scalar-relativistic ωB97M-V gives a single gas-phase pair of neutral Zr and Tl atoms (lowest electronic state found, classical scattering by the repulsive part of the potential, by centre-of-mass energy) (remark: not checked against measurements) a momentum-transfer cross section at 100 eV of 5.63 Å², a momentum-transfer cross section at 300 eV of 3.57 Å², a momentum-transfer cross section at 1000 eV of 2.05 Å² and a momentum-transfer cross section at 3000 eV of 1.13 Å².
HISS predicts that substitutional N on the O site in amorphous In-Zn-O (In:Zn = 2:1) (at an O site originally bonded to In at 2.13 Å, In at 2.17 Å, In at 2.18 Å, In at 2.24 Å) (remark: a learned potential made the glass; not checked against measurements, and a related check on crystals missed; a single hole may be bound too weakly; one site in one model) has an effective U of the defect of -0.38 eV.
r²SCAN on HSE06 geometries gives B at the Si position complexed with O at an interstitial site in 4H-carborundum in P6_3mc, hexagonal (4H polytype, charge 0, spin 1/2, on the hexagonal site of Si, about C1 symmetry, nucleus: Si with 4 C at 1.82 to 1.89 Å, 1.82 Å from the atom with the most spin, mean of 2 alike) (remark: the isotropic part lacks core polarization) an A_iso(²⁹Si) of 33.3 MHz and an A_dip(²⁹Si) (A∥ = A_iso + 2A_dip) of 0.81 MHz.
harmonic transition-state theory on rev-vdW-DF2 predicts that the reaction Rh(CO)* → Rh* + CO* on Rh(111) precovered with 9.9 AlCl per nm² (1.01 nm² cell) (remark: this method missed its lab check on clean surfaces' barriers; the layer rearranges into a higher form than its reference, and a lower one may exist; an adsorbed state may be short-lived) has a log10(k_rev/s⁻¹) at 300 °C, per site at unit coverages of 7.9.
PBEsol on r²SCAN geometries predicts that the recoil ejection of W from the surface of clean W(100) (kick along the outward normal to the W atom, which has 9 W-W bonds to the surface and is outermost, 0.80 nm² cell at 0 K) (remark: the same calculation in r2SCAN missed its lab check on differences between elements' cohesive energies; the free atom's calculated spin isn't the real one's) has an energy to remove a neutral W atom to infinity without relaxation of 9.19 eV.
HSE06 ΔSCF on r²SCAN+rVV10 geometries predicts that a Co atom (in a molecule with no bond to the surface; bonded to 7 C) of intact adsorbed CoCp(CO)2 on a-SiO2 (4.1 OH/nm²) (coverage 0.69 per nm²) (remark: its lab check passed, but had no case like this; one small patch, and a learned potential made the glass; the surface is metastable, as it has a lower form; its calibration, in a metal, may not carry over; less sure for a transition metal in a compound) has a Co 2p3/2 BE (vs. E_vac of the adsorbate-free surface, one-point calibration to experiment) of 786.29 eV.
r²SCAN+rVV10 gives the reaction [C4H9S]* + RuCp2 → C5H5* + [C4H9S]Ru(C5H5) (RuCp2 = bis(cyclopentadienyl)ruthenium) at a full inhibitor layer of butanethiol (bound by BuSH → C4H9S* + ½ H2; 5.6 per nm²), less one molecule per cell, on pristine TiN(100) (1.78 nm² cell) (remark: not checked against measurements; from a constrained structure, not a true saddle; the reference layer relaxed to a lower form) a ΔETS (vs. separated reactants) of 4.06 eV and a barrier height measured from the adsorbed state of 4.60 eV.
PBE0-D3(BJ) gives the gas-phase reaction [FeCl3]2 → 2 FeCl3 (remark: a ground state's spin is unsure) a ΔH_diss(298 K) of 148.9 kJ mol⁻¹ and a reaction entropy at a temperature of 298 K and a pressure of 1 bar of 200 J/(mol K).
scalar-relativistic PBE0 predicts that an isolated pair of neutral Li and Mg atoms (lowest electronic state found, relative to the separate atoms) (remark: not checked against measurements) has a pair potential V(r) at r = 0.05 Å of 7509.4 eV, a pair potential V(r) at r = 0.07 Å of 4827.3 eV, a pair potential V(r) at r = 0.1 Å of 2908.6 eV, a pair potential V(r) at r = 0.125 Å of 2056.6 eV, a pair potential V(r) at r = 0.15 Å of 1516.4 eV and a pair potential V(r) at r = 0.2 Å of 901.0 eV.
r²SCAN predicts that lutetium and tantalum co-doped Hf0.5Zr0.5O2, monoclinic P21/c polymorph, 6.25% and 6.25% of cation sites respectively (stress-free, one quasi-random Hf14Zr14Lu2Ta2O64 cell) (remark: not checked against measurements) has an orientationally averaged ε∞ of 4.72.
optB88-vdW//rev-vdW-DF2 predicts that Mo(PF3)4 adsorbed on Mo/Si-terminated tetragonal MoSi2(110) (remark: the same calculation in rev-vdW-DF2 missed its lab check) has a formation energy (reference phases: Mo(s), HF(g), PH3(g), H2(g)) of -10.08 eV.
ωB97X-D3(BJ) gives gaseous RhCl2Br (name: bromodichlororhodium) (remark: a ground state's spin is unsure) an ω_1 (harmonic, 6 modes in ascending order) of 83 1/cm, an ω_2 (harmonic, 6 modes in ascending order) of 89 1/cm, an ω_3 (harmonic, 6 modes in ascending order) of 96 1/cm, an ω_4 (harmonic, 6 modes in ascending order) of 314 1/cm, an ω_5 (harmonic, 6 modes in ascending order) of 430 1/cm and an ω_6 (harmonic, 6 modes in ascending order) of 445 1/cm.
r²SCAN + Boltzmann transport predicts that SrNi3Ge2 in P6_3/mmc, hexagonal (remark: this method missed its lab check) has a phonon-limited electron mean free path at 295 K along the a axis, calculated as ρλ divided by the phonon-limited resistivity of 10.8 nm, an electron mean free path λ along c at 295 K, from the ρλ product and the phonon-limited resistivity of 5.99 nm, a current-weighted average electronic mean free path in the a direction at 295 K of 11.2 nm and a current-weighted electron MFP along c at 295 K of 8.30 nm.
RPBE gives Al_Os-V_Os pair in Os2Al3 in I4/mmm, tetragonal (remark: the same calculation in r2SCAN missed its lab check on diffusion in compounds; a lower path may exist; uses lower magnetic states in which it wasn't relaxed) an activation energy for migration along [001] of 2.70 eV and a c-axis diffusion activation energy Q, E_f + Em, stoichiometric composition at 300 °C of 5.31 eV.
r²SCAN+rVV10 predicts that polar orthorhombic (Pca21) ZrO2 with Mg on 3.12% of the cation sites and compensating vacancies on 1.56% of the O sites (clamped to the polar phase's (001) plane at -1% biaxial strain, in its own lowest orientation, one quasi-random Zr31MgO63 cell) has a volume per cation of 33.43 Å^3 and an average in-plane normal stress, (σ1 + σ2)/2, tension positive of -4.6 GPa.
LDA gives hafnium-doped wurtzite Zn0.67Mg0.33O (4.17% of the cation sites) with 4.17% compensating cation vacancies (stress-free, one quasi-random Zn28Mg16Hf2O48 cell) (remark: not checked against measurements) a piezoelectrically stiffened longitudinal sound velocity along the c axis of 5.57 km/s.